Ge2C (I-4m2); SG4; mean density of states in a window of roughly ±0.2 eV centred on EF: 0.086 states/eV per atom
nickel aluminum germanide NiAlGe (F-43m), at 8 GPa; PBEsol; mean density of states in a window of roughly ±0.2 eV centred on EF: 0.323 states/eV per atom; average Fermi velocity: 9.257 10⁵ m/s
Hf2Ti3N4 (P-3m1); LDA; mean density of states in a window of roughly ±0.2 eV centred on EF: 0.530 states/eV per atom
intermetallic TiRh5 (Cmmm), -1% strain applied along the [001] axis; HSE06; mean density of states in a window of roughly ±0.2 eV centred on EF: 0.662 states/eV per atom; E_strained − E_unstrained: 1.288 meV per atom; stress along the uniaxial loading direction (positive for tension): -2.909 GPa